DFT results

At the scalar-relativistic LDA level, the Au–Pb pair (neutral atoms, isolated) (lowest-energy state found, with respect to the isolated atoms) (remark: not checked against measurements) shows an interaction energy (1 Å apart) of 396.9 eV and an interaction energy (1.1 Å apart) of 254.0 eV.

At the scalar-relativistic Hartree-Fock level, the K–As pair (neutral atoms, isolated) (lowest-energy state found, with respect to the isolated atoms) (remark: not checked against measurements) shows an interaction energy (0.5 Å apart) of 1192.0 eV, an interaction energy (0.6 Å apart) of 655.6 eV, an interaction energy (0.7 Å apart) of 397.0 eV, an interaction energy (0.8 Å apart) of 258.8 eV, an interaction energy (0.9 Å apart) of 174.4 eV and an interaction energy (1 Å apart) of 117.9 eV.

At the scalar-relativistic PBE0 level, the He–Zn pair (neutral atoms, isolated) (lowest-energy state found, with respect to the isolated atoms) (remark: not checked against measurements) shows an interaction energy (0.05 Å apart) of 11768.2 eV, an interaction energy (0.07 Å apart) of 7389.0 eV, an interaction energy (0.1 Å apart) of 4339.9 eV, an interaction energy (0.125 Å apart) of 3038.9 eV, an interaction energy (0.15 Å apart) of 2226.5 eV and an interaction energy (0.2 Å apart) of 1287.1 eV.

According to scalar-relativistic r2SCAN, the Xe–Pt pair (neutral atoms, isolated) (lowest-energy state found, with respect to the isolated atoms) (remark: not checked against measurements) has an interaction energy (0.4 Å apart) of 8905.3 eV, an interaction energy (0.45 Å apart) of 6214.8 eV, an interaction energy (0.5 Å apart) of 4494.5 eV, an interaction energy (0.6 Å apart) of 2513.0 eV, an interaction energy (0.7 Å apart) of 1454.1 eV and an interaction energy (0.8 Å apart) of 872.3 eV.

According to scalar-relativistic CCSD(T), the Be–La pair (neutral atoms, isolated) (lowest-energy state found, with respect to the isolated atoms) (remark: not checked against measurements) has an interaction energy (1.6 Å apart) of 5.648 eV, an interaction energy (2 Å apart) of 1.103 eV, an interaction energy (2.2 Å apart) of 0.161 eV and an interaction energy (2.4 Å apart) of -0.279 eV.

At the scalar-relativistic LDA level, an isolated pair of neutral P and Ni atoms (lowest electronic state found, relative to the separate atoms) (remark: not checked against measurements) shows an interaction energy (0.2 Å apart) of 7994.2 eV, an interaction energy (0.25 Å apart) of 5032.6 eV, an interaction energy (0.3 Å apart) of 3284.2 eV, an interaction energy (0.35 Å apart) of 2219.8 eV, an interaction energy (0.4 Å apart) of 1539.6 eV and an interaction energy (0.45 Å apart) of 1097.7 eV.

At the scalar-relativistic Hartree-Fock level, an isolated pair of neutral Tc and Ir atoms (lowest electronic state found, relative to the separate atoms) (remark: not checked against measurements) shows an interaction energy (0.8 Å apart) of 678.2 eV, an interaction energy (0.9 Å apart) of 401.2 eV and an interaction energy (1 Å apart) of 240.9 eV.

At the scalar-relativistic CCSD(T) level, an isolated neutral Ne–Ne atom pair (lowest-energy state found, with respect to the isolated atoms) (remark: the same calculation in r2SCAN missed its lab check on noble gases' repulsion below 80 eV) shows an interaction energy (0.35 Å apart) of 733.8 eV, an interaction energy (0.4 Å apart) of 515.1 eV, an interaction energy (0.45 Å apart) of 368.9 eV, an interaction energy (0.5 Å apart) of 269.6 eV, an interaction energy (0.6 Å apart) of 153.3 eV and an interaction energy (0.7 Å apart) of 95.69 eV.

According to scalar-relativistic PBE0, an isolated pair of neutral Ne and Fe atoms (lowest electronic state found, relative to the separate atoms) (remark: not checked against measurements) has an interaction energy (1.6 Å apart) of 2.889 eV, an interaction energy (1.8 Å apart) of 1.362 eV, an interaction energy (2 Å apart) of 0.745 eV, an interaction energy (2.2 Å apart) of 0.456 eV, an interaction energy (2.4 Å apart) of 0.290 eV and an interaction energy (2.6 Å apart) of 0.181 eV.

According to scalar-relativistic MP2, the Ca–Ru pair (neutral atoms, isolated) (lowest-energy state found, with respect to the isolated atoms) (remark: not checked against measurements) has an interaction energy (0.7 Å apart) of 524.2 eV, an interaction energy (0.8 Å apart) of 303.2 eV, an interaction energy (0.9 Å apart) of 177.6 eV, an interaction energy (1 Å apart) of 106.6 eV, an interaction energy (1.1 Å apart) of 64.91 eV and an interaction energy (1.2 Å apart) of 39.09 eV.

According to scalar-relativistic CCSD(T), the B–Mo pair (neutral atoms, isolated) (lowest-energy state found, with respect to the isolated atoms) (remark: not checked against measurements) has an interaction energy (0.4 Å apart) of 865.3 eV, an interaction energy (0.45 Å apart) of 624.9 eV, an interaction energy (0.5 Å apart) of 462.7 eV, an interaction energy (0.6 Å apart) of 268.4 eV, an interaction energy (0.7 Å apart) of 160.5 eV and an interaction energy (0.8 Å apart) of 95.76 eV.

According to scalar-relativistic Hartree-Fock, the Ar–Lu pair (neutral atoms, isolated) (lowest-energy state found, with respect to the isolated atoms) (remark: not checked against measurements) has an interaction energy (3.5 Å apart) of 0.148 eV.

At the scalar-relativistic PBE0 level, the Na–Sb pair (neutral atoms, isolated) (lowest-energy state found, with respect to the isolated atoms) (remark: not checked against measurements) shows an interaction energy (1.1 Å apart) of 62.80 eV, an interaction energy (1.2 Å apart) of 41.31 eV, an interaction energy (1.3 Å apart) of 27.94 eV, an interaction energy (1.4 Å apart) of 19.40 eV, an interaction energy (1.5 Å apart) of 13.79 eV and an interaction energy (1.6 Å apart) of 9.994 eV.

According to scalar-relativistic Hartree-Fock, the Ag–Pb pair (neutral atoms, isolated) (lowest-energy state found, with respect to the isolated atoms) (remark: not checked against measurements) has an interaction energy (0.9 Å apart) of 521.1 eV, an interaction energy (1 Å apart) of 333.3 eV and an interaction energy (1.1 Å apart) of 218.4 eV.

According to scalar-relativistic PBE0, the K–Pd pair (neutral atoms, isolated) (lowest-energy state found, with respect to the isolated atoms) (remark: not checked against measurements) has an interaction energy (1.2 Å apart) of 47.16 eV, an interaction energy (1.3 Å apart) of 30.02 eV, an interaction energy (1.4 Å apart) of 18.80 eV, an interaction energy (1.5 Å apart) of 11.50 eV, an interaction energy (1.6 Å apart) of 6.814 eV and an interaction energy (1.8 Å apart) of 1.991 eV.

According to scalar-relativistic ωB97M-V, the C–Ar pair (neutral atoms, isolated) (lowest-energy state found, with respect to the isolated atoms) (remark: not checked against measurements) has an interaction energy (2.4 Å apart) of 0.046 eV.

According to scalar-relativistic ωB97M-V, an isolated pair of neutral V and Rb atoms (lowest electronic state found, relative to the separate atoms) (remark: not checked against measurements) has an interaction energy (0.25 Å apart) of 8977.7 eV, an interaction energy (0.3 Å apart) of 5906.4 eV, an interaction energy (0.35 Å apart) of 4072.3 eV, an interaction energy (0.4 Å apart) of 2782.9 eV, an interaction energy (0.45 Å apart) of 1967.6 eV and an interaction energy (0.5 Å apart) of 1440.2 eV.

According to scalar-relativistic ωB97M-V, the Xe–Au pair (neutral atoms, isolated) (lowest-energy state found, with respect to the isolated atoms) (remark: not checked against measurements) has an interaction energy (0.9 Å apart) of 565.8 eV, an interaction energy (1 Å apart) of 358.6 eV, an interaction energy (1.1 Å apart) of 228.7 eV, an interaction energy (1.2 Å apart) of 147.2 eV, an interaction energy (1.3 Å apart) of 95.76 eV and an interaction energy (1.4 Å apart) of 62.83 eV.

At the scalar-relativistic Hartree-Fock level, the P–Ru pair (neutral atoms, isolated) (lowest-energy state found, with respect to the isolated atoms) (remark: not checked against measurements) shows an interaction energy (1.1 Å apart) of 65.47 eV, an interaction energy (1.2 Å apart) of 41.18 eV, an interaction energy (1.3 Å apart) of 25.89 eV, an interaction energy (1.4 Å apart) of 16.22 eV, an interaction energy (1.5 Å apart) of 10.02 eV and an interaction energy (1.6 Å apart) of 6.146 eV.

According to scalar-relativistic ωB97M-V, the Xe–Hf pair (neutral atoms, isolated) (lowest-energy state found, with respect to the isolated atoms) (remark: not checked against measurements; lacks spin-orbit coupling, which matters here) has an interaction energy (1.2 Å apart) of 139.6 eV, an interaction energy (1.3 Å apart) of 97.12 eV, an interaction energy (1.4 Å apart) of 67.74 eV, an interaction energy (1.5 Å apart) of 47.16 eV, an interaction energy (1.6 Å apart) of 33.13 eV and an interaction energy (1.8 Å apart) of 16.60 eV.

According to scalar-relativistic r2SCAN, the Te–Os pair (neutral atoms, isolated) (lowest-energy state found, with respect to the isolated atoms) (remark: not checked against measurements; lacks spin-orbit coupling, which matters here) has an interaction energy (1.2 Å apart) of 130.0 eV, an interaction energy (1.3 Å apart) of 84.62 eV, an interaction energy (1.4 Å apart) of 54.08 eV, an interaction energy (1.5 Å apart) of 33.59 eV, an interaction energy (1.6 Å apart) of 20.19 eV and an interaction energy (1.8 Å apart) of 5.708 eV.

According to scalar-relativistic Hartree-Fock, the Ne–Ir pair (neutral atoms, isolated) (lowest-energy state found, with respect to the isolated atoms) (remark: not checked against measurements; lacks spin-orbit coupling, which matters here) has an interaction energy (2.6 Å apart) of 0.408 eV and an interaction energy (2.8 Å apart) of 0.248 eV.

According to scalar-relativistic MP2, an isolated pair of neutral Kr and Bi atoms (lowest electronic state found, relative to the separate atoms) (remark: not checked against measurements; lacks spin-orbit coupling, which matters here) has an interaction energy (1.1 Å apart) of 186.1 eV, an interaction energy (1.2 Å apart) of 126.2 eV, an interaction energy (1.3 Å apart) of 87.12 eV, an interaction energy (1.4 Å apart) of 60.83 eV, an interaction energy (1.5 Å apart) of 42.75 eV and an interaction energy (1.6 Å apart) of 30.19 eV.

At the scalar-relativistic r2SCAN level, an isolated pair of neutral C and Re atoms (lowest electronic state found, relative to the separate atoms) (remark: not checked against measurements) shows an interaction energy (0.2 Å apart) of 7129.4 eV, an interaction energy (0.25 Å apart) of 4349.8 eV, an interaction energy (0.3 Å apart) of 2837.0 eV, an interaction energy (0.35 Å apart) of 1913.6 eV, an interaction energy (0.4 Å apart) of 1322.9 eV and an interaction energy (0.45 Å apart) of 938.8 eV.

According to scalar-relativistic PBE0, the Rb–Sr pair (neutral atoms, isolated) (lowest-energy state found, with respect to the isolated atoms) (remark: not checked against measurements) has an interaction energy (0.3 Å apart) of 8910.2 eV, an interaction energy (0.35 Å apart) of 5981.0 eV, an interaction energy (0.4 Å apart) of 4156.9 eV, an interaction energy (0.45 Å apart) of 3020.1 eV, an interaction energy (0.5 Å apart) of 2231.6 eV and an interaction energy (0.6 Å apart) of 1200.3 eV.

According to scalar-relativistic Hartree-Fock, the S–Mn pair (neutral atoms, isolated) (lowest-energy state found, with respect to the isolated atoms) (remark: not checked against measurements) has an interaction energy (1.1 Å apart) of 44.77 eV, an interaction energy (1.2 Å apart) of 29.90 eV, an interaction energy (1.3 Å apart) of 20.20 eV, an interaction energy (1.4 Å apart) of 13.57 eV, an interaction energy (1.5 Å apart) of 8.563 eV and an interaction energy (1.6 Å apart) of 4.999 eV.

According to scalar-relativistic r2SCAN, an isolated pair of neutral W and Re atoms (lowest electronic state found, relative to the separate atoms) (remark: not checked against measurements; lacks spin-orbit coupling, which matters here) has an interaction energy (1.1 Å apart) of 159.7 eV, an interaction energy (1.2 Å apart) of 94.26 eV, an interaction energy (1.3 Å apart) of 54.28 eV, an interaction energy (1.4 Å apart) of 29.80 eV, an interaction energy (1.5 Å apart) of 14.93 eV and an interaction energy (1.6 Å apart) of 6.085 eV.

At the scalar-relativistic PBE0 level, an isolated pair of neutral S and Hg atoms (lowest electronic state found, relative to the separate atoms) (remark: not checked against measurements) shows an interaction energy (1.3 Å apart) of 36.77 eV, an interaction energy (1.4 Å apart) of 23.37 eV, an interaction energy (1.5 Å apart) of 14.51 eV, an interaction energy (1.6 Å apart) of 8.670 eV, an interaction energy (1.8 Å apart) of 2.458 eV and an interaction energy (2 Å apart) of 0.141 eV.

According to scalar-relativistic MP2, the B–Hf pair (neutral atoms, isolated) (lowest-energy state found, with respect to the isolated atoms) (remark: not checked against measurements; lacks spin-orbit coupling, which matters here) has an interaction energy (0.7 Å apart) of 183.8 eV, an interaction energy (0.8 Å apart) of 108.7 eV, an interaction energy (0.9 Å apart) of 64.24 eV, an interaction energy (1 Å apart) of 38.06 eV, an interaction energy (1.1 Å apart) of 22.77 eV and an interaction energy (1.4 Å apart) of 3.762 eV.

According to scalar-relativistic CCSD(T), the Li–Mn pair (neutral atoms, isolated) (lowest-energy state found, with respect to the isolated atoms) (remark: not checked against measurements) has an interaction energy (0.07 Å apart) of 9428.9 eV, an interaction energy (0.1 Å apart) of 5562.6 eV, an interaction energy (0.125 Å apart) of 3913.9 eV, an interaction energy (0.15 Å apart) of 2893.3 eV, an interaction energy (0.2 Å apart) of 1715.4 eV and an interaction energy (0.25 Å apart) of 1077.2 eV.

At the scalar-relativistic PBE0 level, the B–Hg pair (neutral atoms, isolated) (lowest-energy state found, with respect to the isolated atoms) (remark: not checked against measurements) shows an interaction energy (0.5 Å apart) of 655.7 eV, an interaction energy (0.6 Å apart) of 378.4 eV, an interaction energy (0.7 Å apart) of 222.4 eV, an interaction energy (0.8 Å apart) of 132.5 eV, an interaction energy (0.9 Å apart) of 80.89 eV and an interaction energy (1 Å apart) of 50.54 eV.

According to scalar-relativistic r2SCAN, an isolated pair of neutral Cl and Sb atoms (lowest electronic state found, relative to the separate atoms) (remark: not checked against measurements) has an interaction energy (2 Å apart) of -1.893 eV and an interaction energy (2.2 Å apart) of -3.094 eV.